Formula	Space group	Case	Theory	Remark	Result
Mn_3 cluster on the clean GaAs(110) surface	-	most stable flat-lying geometry	r2SCAN+rVV10	may include a change of the surface itself	shortest Mn-Mn distance in the cluster 2.77 angstrom; shortest distance to a surface As atom 2.52 angstrom; net Bader charge of the cluster 1.89 e; ms of the cluster (Hirshfeld, net) 4.5 μB; adhesion energy from a single-point free-cluster reference at the supported geometry (positive if bound) 5.90 eV
Ti2N	P42/mnm	interstitial He, another low site, He next to 4 Ti and 4 N, 1.93 Å from the nearest ideal Ti site	r2SCAN meta-GGA	-	lowest of the three local vibrational mode energies of He (host atoms fixed) 40 meV; He LVM energy (middle of 3 modes, fixed host) 40 meV; energy of the highest of the three local vibrational modes of He in a frozen host lattice 41 meV
bare Rh(111)	-	ordered monolayer of the thiol C12H10S (R-SH → RS* + ½ H2, R = biphenyl-4-yl)	optB88-vdW on rev-vdW-DF2 geometries	this kind of calculation missed its lab check	grafting density σ with minimum energy per molecule (σ = 3.22, 4.02 or 4.6) 3.22 molecules/nm²
a free-standing (100) film of 7 cation layers cut from rock salt (Fm-3m) MgO	-	3×3 cell, bare, doped with 1 Be for Mg per 79 Å² cell, dopants in the outermost cation layer	r2SCAN+rVV10	not checked against measurements	mean doping-induced bond-vector change in cation layer 7 from the dopant-side face 0.00 angstrom
the gas-phase protolysis Ta(CH3O)2I3 + CH3OH → Ta(CH3O)3I2 + HI	-	-	transition-state theory with Eckart tunneling on ωB97M-V//ωB97X-D3(BJ)	this method missed its lab check on rates; overstated, as the saddle lies below the reactants	log10 k_HPL at 100 °C (k in cm³/molecule/s) -14.5; log10 k_HPL at 200 °C (k in cm³/molecule/s) -14.6; log10 k_HPL at 300 °C (k in cm³/molecule/s) -14.6; log10 k_HPL at 400 °C (k in cm³/molecule/s) -14.6
Ca5Hf4O13 member of the Ruddlesden-Popper homologous series	-	stress-free, space group Cmc21	GGA-PBEsol	not checked against measurements	lowest zone-center optical phonon frequency of the 44-atom cell without LO-TO splitting 55 cm^-1; ω_max(Γ) (optical modes, 44-atom cell, no LO-TO splitting) 783 cm^-1
cation-codoped polar orthorhombic ZrO2 containing Mg (3.12% of cation sites) and Ta (6.25% of cation sites)	-	σ = 0, Zr29Ta2MgO64 SQS (one configuration), homogeneous P reversal through Pbcm, O anions traversing the metal planes	GGA-PBEsol	the same calculation in r2SCAN+rVV10 missed its lab check; real films switch at far lower fields	intrinsic coercive field from the maximum slope of the switching path, forward 14.2 MV/cm; theoretical intrinsic coercivity from the steepest slope of the polarization-reversal path, backward 14.4 MV/cm
Si dangling bond (backed by two Si and one Ge) with added H near the interface of nitrided SiO2 on Si0.75Ge0.25(110) strained to Si	-	located in Si0.75Ge0.25, interface 2 at a distance of 1.0 Å	HISS	one site in one model; shallow levels aren't counted; a lower structure may be missing	stable charge state for EF from EV to EC in Si0.75Ge0.25 0.00 e
CdSe	F-43m, no. 216	under uniaxial tension along [111], all other stress components relaxed	r2SCAN meta-GGA	-	length of the most stretched Cd–Se bond at 0% tensile strain 2.654 angstrom; length of the most stretched Cd–Se bond at 1% tensile strain 2.662 angstrom; length of the most stretched Cd–Se bond at 2.5% tensile strain 2.674 angstrom; length of the most stretched Cd–Se bond at 5% tensile strain 2.699 angstrom; length of the most stretched Cd–Se bond at 7.5% tensile strain 2.732 angstrom; length of the most stretched Cd–Se bond at 10% tensile strain 2.774 angstrom
beta-Ga2O3	-	Os-on-Ga substitution, charge +1, spin 1, on the Ga site with 6 O at a mean 2.00 Å, about Cs symmetry, nucleus: Os with 6 O at 1.96 to 2.06 Å, part of the defect and with the most spin	r2SCAN on HSE06 geometries	transition-metal guests' couplings missed their lab check; the orbital term is left out, and may be large; the isotropic part lacks core polarization; in a test radical the isotropic part was over 25% off the all-electron value	b(¹⁸⁹Os) (with A∥ = a + 2b) 38.8 MHz
hydroxylated wurtzite ZnO(0001) with a bridging OH density of 5.6 × 10¹⁴ cm⁻²	-	surface Zn atom (bonded to 3 O, and to O of the adsorbate; 1.3 Å below the adsorbate-free surface's top heavy atom) beside the adsorbed product of the step O-ZnEt* + OH → O-Zn(OH)* + Et (earlier: ZnEt2 binds at O-H and loses Et as C2H6), areal coverage of 0.92 per square nanometer	r2SCAN on r2SCAN+rVV10 geometries	the slab has an unscreened polarization field; the product may have lower forms	ground-state partial charge on Zn from Bader analysis 1.27 e; net Bader charge of the core-ionized zinc atom, core-hole charge included 1.85 e
all-amorphous HfO2-on-SiO2 stack	-	O atom (bonded to 1 Si at 1.62 Å and 2 Hf at 2.06 to 2.34 Å; 4.0 Å from the defect's centre; 0.9 Å into the amorphous HfO2 from the interface) at an O vacancy with added H (charge +1; 1.2 Å into the amorphous HfO2 from the interface) in a stack	PBEsol ΔSCF on HSE06 geometries	atoms' shifts narrowly missed their lab check; one small model of the interface	XPS binding-energy shift of O 1s from the same atom's defect-free value 0.34 eV; initial-state contribution to the O 1s core-level shift relative to the same atom without the defect 0.40 eV; contribution of final-state screening to the oxygen 1s XPS shift compared with the same atom without the defect -0.06 eV
MgO	Fm-3m, no. 225	N–Li complex (N_O–Li_Mg), charge 0, spin 1, about C2v symmetry, nucleus: N with 5 Mg at 2.19 to 2.25 Å and 1 Li at 2.28 Å, part of the defect and with the most spin	HSE06 hybrid DFT	-	nitrogen-14 hyperfine interaction tensor eigenvalue closest to zero -27.7 MHz; principal component of A(¹⁴N) with the second-largest magnitude 29.6 MHz; largest-magnitude principal value of the ¹⁴N hyperfine tensor 31.2 MHz; part of the ¹⁴N hyperfine constant a_iso due to core-electron spin polarization -38.0 MHz
gas-phase dissociative electron attachment e⁻ + NbPhCl4 → NbPhCl3 + Cl⁻	-	-	B2GP-PLYP-D3(BJ)//ωB97X-D3(BJ)	not checked against measurements	thermochemical threshold at 0 K -0.28 eV
interstitial hydrogen in amorphous tin zinc oxide (Sn:Zn = 2:1)	-	charge state -1, H bonded to Sn (1.73 Å) and Zn (1.73 Å), closest O 2.19 Å away from H	r2SCAN meta-GGA	a learned potential made the glass; this method's wavenumbers just missed their lab check	highest H vibrational frequency in the harmonic approximation 1971 cm^-1; Bader charge of H -0.38 e
aqueous-phase ligand exchange [La(C2O4)(H2O)6]⁺ + C2O4²⁻ → [La(C2O4)2(H2O)4]⁻ + 2 H2O	-	ligand, in any protonation state: oxalate	r2SCAN-D4/SMD//B3LYP-D4 with 12 explicit outer waters	the same calculation in ωB97M-V/SMD missed its lab check; the method's mean absolute error on like measurements is 2.9 log units	log K for binding at 25 °C 4.3
non-crystalline In–Ga–Zn oxide with [In]:[Ga]:[Zn] = 1:3:6	-	O atom (bonded to 1 In and 3 Zn at 1.92 to 2.11 Å), no defects, quench #5	r2SCAN meta-GGA	such values missed their lab check; a learned potential made the glass	electric quadrupole coupling constant C_Q of the O-17 nucleus -2.88 MHz; quadrupolar asymmetry parameter ηQ 0.51
N vacancy with added O near the interface of Si3N4 on the polar faces of GaN	-	a-Si3N4/GaN(0001) Ga-face, interface 1, 1.2 Å into the a-Si3N4	r2SCAN meta-GGA	one site in one model; not checked against measurements	energy of reaction for passivation, with the atomic chemical potential fixed by O2 molecules and EF at the centre of the GaN band gap (negative if energy is released) -6.09 eV; passivation reaction energy (negative if exothermic) from H2O, releasing H2 (Fermi level at mid-gap of GaN) -3.61 eV
P-substituted Σ5 (210)[001] STGB (Ru site) of CsCl-type RuAl	-	areal solute density 2.51 atoms/nm²	LAK + Landauer transport	the same calculation in r2SCAN missed its lab check on pure metals' clean boundaries; the solute changed the boundary's structure; may not be converged	solute-induced increase in specific grain boundary resistance 0.9 fΩ m²; Sharvin-corrected specific resistance 2.84 fΩ m²; mean reflection coefficient for electrons 79.1 %; Landauer conductance per unit area 0.2780 ×10¹⁵ S/m²
CaO	Fm-3m, no. 225	under uniaxial tension along [111], all other stress components relaxed	HSE06 on r2SCAN geometries	past the first instability in r2SCAN; on a coarse k-mesh that may miss the band edges	band-gap energy at the highest point of the r2SCAN stress–strain curve 1.20 eV
ordinary Si-N bond near the interface of Si3N4 with Si(001)	-	1.8 Å into the amorphous Si3N4 from interface 1, total charge 0, reaction: among the atoms of Si-N + H2O, a step that breaks Si-N and O-H and forms Si-O and N-H	RPBE	one path at one site in one model; a more direct path may be much lower; not checked against measurements	energy barrier from the initial state to the transition state 1.14 eV; barrier height for the reverse reaction 1.26 eV
F-doped (20-21)[1-210] symmetric tilt GB in hcp Ru	-	one solute per 0.72 nm² of boundary area	GGA-PBEsol	the same calculation in r2SCAN missed its lab check	lowest segregation energy, referenced to a substitutional site in bulk Ru (negative values favour segregation) -1.67 eV
CH2CHCH2(ads) → CH2CCH2(ads) + H(ads) on the Pt(111) surface	-	-	optB88-vdW//rev-vdW-DF2	the same calculation in rev-vdW-DF2 missed its lab check	transition-state energy relative to the adsorbed reactant 0.89 eV
antipolar o-ZrO2 (Pbca) with 6.25% of cation sites occupied by Ge and 6.25% by Ti	-	cell and ions relaxed to zero stress, single Zr28Ge2Ti2O64 SQS cell	GGA-PBEsol	not checked against measurements	shortest pseudocubic lattice parameter 4.985 angstrom; intermediate edge length of the pseudocubic cell 5.046 angstrom; long-axis lattice parameter of the pseudocubic cell 5.208 angstrom